Hf0.5Zr0.5O2:Sm (Pca2₁, 6.25% cation-site substitution, 1.56% of O sites vacant for charge balance), at zero stress, single quasirandom Hf15Zr15Sm2O63 supercell without domain walls, tensor axes: 1 long axis, 3 along P (P = 0 in fluorite) / r2SCAN+rVV10 (remark: not checked against measurements) / elastic constant C44: 87 GPa / elastic constant C55: 82 GPa / elastic constant C66: 116 GPa
InGaZnO4 (amorphous), O atom (neighbours Ga at 1.89 Å (which has 5 O), In at 2.04 Å (4 O), In at 2.25 Å (6 O); 4.06 Å from the defect) at an O vacancy holding one H (charge 0; as H on metal; the missing O was bonded to 1 In and 3 Zn; nearest metals Zn at 1.7 Å, Zn at 1.9 Å, Zn at 2.6 Å, In at 2.7 Å and Ga at 3.2 Å) / HSE06 on r2SCAN geometries (remark: a learned potential made the glass; this form is never the stable one in HSE06) / net s spin on the atom (in its PAW sphere): 0.007 electrons / net p spin on the atom (in its PAW sphere): 0.124 electrons
SiH2(NC4H8) + H channel of gas-phase SiH3(NC4H8) dissociation, ligand: pyrrolidino / CCSD(T)//ωB97X-D3(BJ) (remark: not checked against measurements) / bond dissociation energy at 0 K: 3.79 eV
hydroxylated monoclinic ZrO2(-111), with 4.5 bridging OH per nm², O atom (bonded to Mo, and to Zr of the surface) of intact adsorbed MoO2Cl2, coverage 0.75 per nm² / r2SCAN ΔSCF on r2SCAN+rVV10 geometries (remark: its lab check passed, but had no case like this; a bond of the surface opens) / core-level O 1s binding energy (from the vacuum level of the adsorbate-free surface, calibrated to one measured line): 535.61 eV / core-level O 1s binding-energy shift (relative to the substrate's own line): 0.95 eV / initial-state part of the O 1s shift (relative to the substrate's own line): 1.22 eV / final-state (screening) part of the O 1s shift (relative to the substrate's own line): -0.27 eV
Nb(CH2)(CH3)(ads) → Nb(CH3)(ads) + CH2(ads) on NbSi2(10-12) with Si termination / harmonic transition-state theory on rev-vdW-DF2 (remark: this method missed its lab check on barriers) / log10 of the forward rate constant in s⁻¹ (200 °C): 4.8 / log10 of the forward rate constant in s⁻¹ (300 °C): 6.2 / log10 of the forward rate constant in s⁻¹ (400 °C): 7.2 / log10 of the backward rate constant in s⁻¹ (300 °C, per site at unit coverages): 5.3
an interstitial O2 molecule in amorphous In-Ga-Zn oxide (In:Ga:Zn = 1:3:6), at a site beside a void where it rests at charge 0 as a triplet O2 molecule, with O bonded to Zn at 2.32 Å, and O bonded to no metal, Fermi level at the conduction band minimum, against O2 gas / DD-PBE0 (remark: a learned potential made the glass; not checked against measurements, and a related check on crystals missed; without dispersion; one site in one model) / formation energy (charge 0): 1.07 eV / formation energy (charge -1): -0.58 eV
MeSH adsorbed on W(110), with half a layer of O in threefold hollows (2×1), coverage 0.88 per nm², intact / vdW-DF2 (remark: not checked against measurements; at best metastable, as a reacted form is lower in r2SCAN+rVV10) / adsorption energy (negative if bound): -0.71 eV
bare, unpassivated (10-10) AlN, surface Al atom (bonded to 3 N, and to Cl of the adsorbate; level with the adsorbate-free surface's top heavy atom) beside intact adsorbed AlMe2Cl, at a coverage of 1.08/nm² / r2SCAN on r2SCAN+rVV10 geometries (remark: at best metastable, as a reacted form is lower) / Bader charge of Al (ground state): 2.38 e / Bader charge of Al (with the core hole, counting its charge): 2.62 e